Simulation summary

HSE06 on r²SCAN geometries run on amorphous phase of In-Ga-Zn-O with 2:3:1 cation stoichiometry, O atom (bonded to 2 Ga and 1 Zn; 2.91 Å from the defect) at an O vacancy with one H 2.5 Å away (charge -1; as H on metal; the missing O was bonded to 2 Ga and 1 Zn; the metals nearest to the vacant site are Ga at 1.4 Å, Zn at 1.6 Å, Ga at 2.9 Å, Ga at 3.4 Å and Zn at 3.4 Å) (remark: such values missed their lab check; a learned potential made the glass; metals trap two of the electrons, and in HSE06 such forms are almost never as stable as charge +1) finished: quadrupole coupling C_Q of ¹⁷O = 5.83 MHz
r2SCAN run on c-BN:Si (F-43m) with Si_B on 6.25% of B sites, 5.3×10²¹ cm⁻³, neutral dopants arranged periodically, fixed undoped r2SCAN cell, without spin-orbit interaction (remark: not checked against measurements; the Fermi level is uncertain) finished: Fermi level above the conduction band edge = 1.175 eV
transition-state theory on r²SCAN+rVV10 run on Si(110), with one H on each top Si atom, etch step (*Si)(*SiH)2Si(NH2) + HCl(g) → (*Si)(*SiH)SiCl(NH2) + *SiH2 (HCl breaking the Si-Si chain bond), 1.25 nm² cell (remark: this method missed its lab check on barriers) finished: log10 of the rate of crossing the barrier in s⁻¹ (from the gas at 1 Torr, per free site, 25 °C) = -18.3, log10 of the rate of crossing the barrier in s⁻¹ (from the gas at 1 Torr, per free site, 250 °C) = -9.3, log10 of the rate of crossing the barrier in s⁻¹ (from the gas at 1 Torr, per free site, 600 °C) = -4.4, log10 of the rate constant of crossing the barrier in s⁻¹ (from the adsorbed state, 25 °C) = -14.6, log10 of the rate constant of crossing the barrier in s⁻¹ (from the adsorbed state, 250 °C) = -2.8, log10 of the rate constant of crossing the barrier in s⁻¹ (from the adsorbed state, 600 °C) = 3.5
ωB97X-D3(BJ) run on gaseous Sn(N(CH3)2)3(C2H5) finished: dipole moment = 1.15 D
r2SCAN run on amorphous phase of In-Ga-Zn-O with 4:2:3 cation stoichiometry, nearest metal to an H on metal at an O vacancy holding one H (charge -1; with two electrons trapped on metals) (remark: such values missed their lab check; a learned potential made the glass; some sites may ionize in a larger cell; some sites include a lasting rearrangement of the glass; most sites are probably less stable than at charge +1) finished: size of the quadrupole coupling C_Q of ⁷¹Ga (mean over 8 sites where that is Ga) = 22.4 MHz, size of the quadrupole coupling C_Q of ⁷¹Ga (lowest of 8 sites where that is Ga) = 15.3 MHz, size of the quadrupole coupling C_Q of ⁷¹Ga (highest of 8 sites where that is Ga) = 30.2 MHz, scatter (1σ) of the size of the quadrupole coupling C_Q of ⁷¹Ga (over 8 sites where that is Ga) = 5.6 MHz
rev-vdW-DF2 run on COOH adsorbed on Ru(0001) precovered with 1.3 cod per nm², 1.59 nm² cell, cod: 1,5-cyclooctadiene finished: net Bader charge on the adsorbate = -0.48 e, work function change on adsorption = 0.10 eV, highest harmonic wavenumber of the adsorbate = 3514 cm-1
G0W0@ωB97X-D3(BJ)//ωB97X-D3(BJ) run on gaseous CoOF, name: fluorooxocobalt (remark: not checked against measurements) finished: binding energy of occupied level 13 (counted from the highest, with levels of like energy grouped) = 30.1 eV, binding energy of occupied level 14 (counted from the highest, with levels of like energy grouped) = 35.2 eV
harmonic transition-state theory on r²SCAN+rVV10//rev-vdW-DF2 run on Si3H8(ads) → SiH3SiHSiH3(ads) + H(ads) on tetragonal WSi2(112) (Si termination, Si precoverage 9.6 nm⁻²), lateral cell area: 1.24 nm² (remark: the same calculation in rev-vdW-DF2 missed its lab check on clean surfaces' barriers; the surface itself rearranges) finished: log10 of the backward rate constant in s⁻¹ (300 °C, per site at unit coverages) = -1.6
r2SCAN run on SiC (F-43m), Sc on Si's site at the C core of the Lomer edge dislocation, Burgers vector 1/2⟨110⟩, line along ⟨110⟩, glide plane (001), core structure: 5/7 ring, one defect per 12.3 Å of line (remark: this method missed its lab check in Si; the crystal between the cell's cores is strongly sheared) finished: binding energy to the dislocation (positive if they attract, charge -1) = 2.72 eV
PBEsol ΔSCF on HSE06 geometries run on SiO2 on relaxed Si0.25Ge0.75(001), O atom (bonded to 2 Si at 1.61 to 1.65 Å with an angle of 135°; 3.4 Å from the defect's centre; 1.4 Å into the amorphous SiO2 from the interface) at a Ge dangling bond (backed by two Si and one Ge) (charge -1; 0.7 Å into the Si0.25Ge0.75 from the interface) in a stack (remark: atoms' shifts narrowly missed their lab check; one small model of the interface; the alloy is an ordered stand-in) finished: core-level O 1s binding-energy shift (relative to the mean line inside the amorphous SiO2 without the defect) = -1.30 eV, initial-state part of the O 1s shift (relative to the mean line inside the amorphous SiO2 without the defect) = -0.52 eV, final-state (screening) part of the O 1s shift (relative to the mean line inside the amorphous SiO2 without the defect) = -0.78 eV
rev-vdW-DF2 run on OH-terminated amorphous InGaZnO4 (6.9 OH nm⁻²), band of the O-H stretch of weakly hydrogen-bonded OH bonded to Ga and W (one mode per cell) at the reacting site before the step O-WF5* + H2O → O-WF4(OH)* + HF (earlier: WF6 binds at O-H and loses F as HF), A_cell = 1.2 nm² (remark: such values missed their lab check in r2SCAN+rVV10; one small patch, and a learned potential made the glass) finished: harmonic wavenumber = 3521 cm-1
DD-PBE0 on HSE06 geometries run on o-hafnium dioxide (Pca21), In dopant on a Hf site (In_Hf), charge 0, spin 1/2, about C1 symmetry, nucleus: O with 3 Hf at 2.10 to 2.22 Å and 1 O at 2.32 Å, 2.32 Å from the atom with the most spin (remark: a lower, rearranged state exists; the electron may be partly the host's own) finished: isotropic ¹⁷O hyperfine coupling a = -47.5 MHz, axial ¹⁷O hyperfine coupling b (A∥ = a + 2b) = -65.2 MHz, quadrupole coupling eQVzz/h of ¹⁷O = -5.78 MHz, net spin on the atom (in its Voronoi cell) = 0.403 electrons
r²SCAN + transition-state theory with a kT/h prefactor run on an O vacancy near the interface of SiO2 on the polar faces of 4H-SiC, 3.5 Å into the amorphous SiO2 from interface 1, the Si face, (0001), of 4H-SiC against SiO2, total charge 0, reaction: Si-Si + HF → Si-F + H-Si (remark: one path at one site in one model; only one step of a longer route, starting from an intermediate; not checked against measurements) finished: log10 of the zero-point-corrected forward rate per second (at 125 °C) = 5.6, log10 of the zero-point-corrected forward rate per second (at 400 °C) = 8.8, log10 of the zero-point-corrected reverse rate per second (at 125 °C) = -27.1, log10 of the zero-point-corrected reverse rate per second (at 400 °C) = -10.5
RPBE//r²SCAN+rVV10 run on adsorbate-free diamond(001)-2×1, neutral S atom on C's site, lateral cell area of 1.01 nm² (remark: r2SCAN+rVV10 missed its lab check; a carrier lies partly on the slab's underside; its electronic state is in doubt; the reference's carrier lies at the surface, so it depends on that one's depth) finished: segregation energy from the ninth atomic layer to the top atomic layer (negative if favourable) = -9.88 eV, segregation energy from the ninth atomic layer to the third atomic layer (between the dimer rows) (negative if favourable) = -3.62 eV, segregation energy from the ninth atomic layer to the third atomic layer (under a dimer row) (negative if favourable) = -3.58 eV, segregation energy from the ninth atomic layer to the fourth atomic layer (between the dimer rows) (negative if favourable) = -2.69 eV, segregation energy from the ninth atomic layer to the fourth atomic layer (under a dimer row) (negative if favourable) = -1.67 eV, segregation energy from the ninth atomic layer to the sixth atomic layer (negative if favourable) = -0.74 eV
TASK run on interstitial O atom in the vicinity of the a-HfO2/a-In2O3 interface, in amorphous In2O3, 2.3 Å away from interface 2, relaxed coordination 1 × In + 1 × O in charge state +2 and 3 × In in charge state -2 (remark: one site in one model; the glass itself may hold the carrier; not converged with the cell's size; the same calculation in HSE06 missed its lab check) finished: transition level above valence band of amorphous In2O3 (+2/+1) = 0.35 eV, transition level above valence band of amorphous In2O3 (+1/0) = 0.61 eV
r2SCAN run on amorphous In-Ga oxide (In:Ga = 1:2), O atom (bonded to 1 In and 2 Ga; 3.28 Å from the defect) at an O vacancy holding one H (charge +1; as H on metal; the missing O was bonded to 1 In and 3 Ga; nearest metals Ga at 1.9 Å, Ga at 1.9 Å, Ga at 2.2 Å, In at 2.3 Å and Ga at 3.4 Å) (remark: not checked against measurements; a learned potential made the glass; without the cell's charged background, about 0.2 eV higher per unit of positive charge; with the core hole its sign may differ) finished: initial-state O 1s binding-energy shift (relative to its element's mean in the defect-free film) = 0.92 eV, initial-state O 1s binding-energy shift (relative to the same atom without the defect) = 0.07 eV
r2SCAN run on bixbyite In2O3 (Ia-3), Al on In's site next to W on In's site, in its lowest form at each charge (remark: not checked against measurements) finished: relaxation volume (charge +3, Fermi level at the valence band top) = -10.0 Å³, relaxation volume (charge +3, Fermi level at the conduction band bottom) = 6.2 Å³, slope of the formation energy with tensile biaxial strain in the (001) plane (charge +3, Fermi level at the valence band top, minimum over orientations) = 89 meV/%, slope of the formation energy with tensile biaxial strain in the (001) plane (charge +3, Fermi level at the valence band top, maximum over orientations) = 113 meV/%, slope of the formation energy with tensile strain under uniaxial stress along [110] (charge +3, Fermi level at the valence band top, minimum over orientations) = 25 meV/%, slope of the formation energy with tensile strain under uniaxial stress along [110] (charge +3, Fermi level at the valence band top, maximum over orientations) = 42 meV/%
r²SCAN+rVV10 run on bilayer of GaSe-type In2SeTe (Se-In-In-Te from the bottom) sliding from AbbA BccB to AbbA CaaC stacking, site letters run upward through the stack, cations lowercase and anions uppercase (remark: not checked against measurements) finished: magnitude of the electrostatic potential step across a lone GaSe-type In2SeTe layer on this lattice = 0.290 V, change in the electrostatic potential step (vacuum above minus below) = 16.9 mV, switchable 2D polarization (half the magnitude of the change in the vertical dipole per area) = 0.075 pC/m, interlayer binding energy (in AbbA BccB stacking) = 14.74 meV/Å², sliding barrier (out of AbbA BccB stacking) = 21.96 meV per unit cell, sliding barrier per area (out of AbbA BccB stacking) = 1.470 meV/Å²
PBEsol run on a single Pt adatom at a close-packed step of Al(100) (remark: the same calculation in r2SCAN+rVV10 missed its lab check on metal adatoms) finished: adsorption energy at the step's foot, from the free atom (negative if bound) = -7.911 eV
r²SCAN ΔSCF on r²SCAN+rVV10 geometries run on fully NH-covered TiN(111), with NH on the N sites that continue the bulk lattice, O atom (bonded to O, and to Ti of the surface; one of 2 alike) of intact adsorbed O2, surface concentration Γ = 1.08 nm⁻² (remark: not checked against measurements; an idealized termination; a bond of the surface opens) finished: core-level O 1s binding-energy shift (relative to O bonded to 2 H in gaseous H2O, after adding the adsorbate-free surface's work function) = -6.37 eV, initial-state part of the O 1s shift (relative to O bonded to 2 H in gaseous H2O, after adding the adsorbate-free surface's work function) = -1.43 eV, final-state (screening) part of the O 1s shift (relative to O bonded to 2 H in gaseous H2O, after adding the adsorbate-free surface's work function) = -4.94 eV
HSE06 on r²SCAN geometries run on a-Ga2O3, Ga atom (neighbours O at 1.81, 1.92, 1.97 and 2.05 Å; H at 1.70 Å; nearest metal Ga at 3.01 Å; 1.7 Å from the defect) at an O vacancy holding one H (charge 0; as H on metal; the missing O was bonded to 3 Ga; nearest metals Ga at 1.9 Å, Ga at 2.2 Å, Ga at 2.3 Å, Ga at 3.0 Å and Ga at 3.5 Å) (remark: a learned potential made the glass; this form is never the stable one in HSE06) finished: net s spin on the atom (in its PAW sphere) = 0.010 electrons, net p spin on the atom (in its PAW sphere) = 0.011 electrons, net d spin on the atom (in its PAW sphere) = 0.003 electrons
HSE06 on r²SCAN geometries run on amorphous In-Zn oxide (In:Zn = 1:2), O atom (bonded to 1 In and 3 Zn; 3.76 Å from the defect) at interstitial H (charge +1; as a hydroxyl; nearest metals Zn at 2.3 Å, In at 2.5 Å, In at 2.6 Å, In at 2.8 Å and In at 2.9 Å) (remark: such values missed their lab check; a learned potential made the glass; the sign means little, as η is near 1) finished: quadrupole coupling C_Q of ¹⁷O = 2.65 MHz
r²SCAN+rVV10 run on shorted FeCAP made of (001)-oriented Pca21 Hf0.5Zr0.5O2 and (111)-oriented, titanium-terminated TiN electrodes, 8 cation planes thick, ordered alloy, rock-salt TiN strained to fit the film, abrupt single-domain model, polarization counted from cubic fluorite, with Ta in place of all the outermost cations and 1/2 O added for each outermost cation at its top interface, polarized toward the top interface, planes counted from the interface that the polarization points away from (remark: not checked against measurements) finished: out-of-plane polar cation-anion offset in cation plane 2 = 0.28 Å, out-of-plane polar cation-anion offset in cation plane 3 = 0.29 Å, out-of-plane polar cation-anion offset in cation plane 4 = 0.30 Å, out-of-plane polar cation-anion offset in cation plane 5 = 0.30 Å, out-of-plane polar cation-anion offset in cation plane 6 = 0.31 Å, out-of-plane polar cation-anion offset in cation plane 7 = 0.31 Å
r2SCAN run on HfZrO4 (hafnium zirconate) (Pc), defect pair of a C dopant on an O site and an Y dopant on a Zr site (C_O–Y_Zr), polar orthorhombic phase, Hf and Zr in alternate (001) planes, charge +2, at a 4-fold site of O, C1 symmetry, atom: the defect's C, with 2 O, 1 Hf and 2 Zr as neighbours finished: single-atom (Einstein) wavenumber (stiffest axis, with all other atoms held) = 866 cm-1, single-atom (Einstein) wavenumber (middle axis, with all other atoms held) = 824 cm-1, single-atom (Einstein) wavenumber (softest axis, with all other atoms held) = 495 cm-1
r2SCAN run on amorphous In-Zn-O with In:Zn = 2:1, In atom (with a share of the trapped electrons; neighbours O at 2.12, 2.15, 2.18 and 2.20 Å; nearest metal In at 2.77 Å; 4.55 Å from the defect) at interstitial H (charge -1; as a hydroxyl; nearest metals In at 2.5 Å, Zn at 2.5 Å, In at 2.6 Å, In at 2.7 Å and In at 3.0 Å) (remark: such values missed their lab check, which had only other elements; a learned potential made the glass; it may ionize in a larger cell; metals trap two of the electrons, and in HSE06 such forms are almost never as stable as charge +1) finished: quadrupole coupling C_Q of ¹¹⁵In = -154 MHz, field-gradient asymmetry η = 0.66
r²SCAN ΔSCF on r²SCAN+rVV10 geometries run on β-Si3N4(0001) with 6.0 NH2 and 6.0 NH per nm², C atom (in C5H13O2Si; bonded to 3 H and O; 3.2 Å above the adsorbate-free surface's top heavy atom) of the adsorbed product of the step N-H* + Si(nPr)(OMe)3 → N-Si(nPr)(OMe)2* + MeOH, coverage 0.67 per nm² (remark: not checked against measurements; the product may have lower forms) finished: core-level C 1s binding-energy shift (relative to C bonded to 3 H and O in gaseous Si(nPr)(OMe)3, a mean over 3 such atoms) = -0.97 eV, initial-state part of the C 1s shift (relative to C bonded to 3 H and O in gaseous Si(nPr)(OMe)3, a mean over 3 such atoms) = -0.09 eV, final-state (screening) part of the C 1s shift (relative to C bonded to 3 H and O in gaseous Si(nPr)(OMe)3, a mean over 3 such atoms) = -0.88 eV
rev-vdW-DF2 run on bare Mo(110), band of the bend of SiH bonded to three Mo (the lower in wavenumber of 2 such; one mode per cell) at the reacting site after the step SiH4 → SiH3* + H*, 1.1 nm² cell (remark: not checked against measurements; the product may have lower forms) finished: infrared intensity (per cell, field normal to the surface) = 1.1 km/mol
optB88-vdW//rev-vdW-DF2 run on RhCl(CO)2 adsorbed on Cl-precovered Rh(211) with 5.6 Cl atoms per nm², lateral cell area: 1.07 nm² (remark: the same calculation in rev-vdW-DF2 missed its lab check on clean surfaces; the layer rearranges into a higher form than its reference, and a lower one may exist) finished: adsorption energy (negative if bound) = -3.07 eV
r²SCAN on HSE06 geometries run on rutile germanium oxide, Mn dopant on a Ge site (Mn_Ge), charge -1, spin 2, about D2h symmetry, nucleus: Ge with 6 O at 1.85 to 1.93 Å, 2.86 Å from the atom with the most spin, mean of 2 alike (remark: the isotropic part lacks core polarization) finished: isotropic ⁷³Ge hyperfine coupling a = -4.43 MHz, axial ⁷³Ge hyperfine coupling b (A∥ = a + 2b) = -0.17 MHz
r2SCAN run on Sb at an Ru site in a-Ru46W28N26, mean value over the sites sampled (remark: a learned potential made the glass) finished: Bader charge of Sb = 0.33 e, Bader volume of Sb = 17.4 Å³, magnetic moment of Sb = 0 μB, distance from Sb to its nearest atom = 2.46 Å
r²SCAN+rVV10 run on α-cristobalite SiO2(101) surface with 4.9 single silanol groups per nm², band of the rock of CH3 bonded to C (mixed with the C-C stretch of CH3 bonded to C; the 2nd highest in wavenumber of 3 such; 2 modes per cell) at the reacting site after the step O-HfCl3* + iPrOH → O-HfCl2(OiPr)* + HCl (earlier: HfCl4 binds at O-H and loses Cl as HCl), A_cell = 1.6 nm² (remark: the product may have lower forms) finished: share of the named motion in the band = 69 %
RPBE//rev-vdW-DF2 run on CoCl on Al/Co-terminated CoAl(110) in the presence of preadsorbed cobalt (17.6 × 10¹⁴ atoms/cm²), lateral cell area: 0.91 nm² (remark: the same calculation in rev-vdW-DF2 missed its lab check on clean surfaces; may include the slab's own magnetism; an adsorbed state may be short-lived) finished: formation energy (against Co(s), HCl(g) and H2(g)) = -0.43 eV